Q: What does DFT (LDA) give for MnS (P42/mnm) (on the lattice of CdS)?
A: The net magnetization is 2.49 μB per atom.

Q: What does HSE06+D3 give for C4H8CuN2O4 (No. 14) (under 4 GPa pressure)?
A: The net magnetization is 0.05 μB per atom.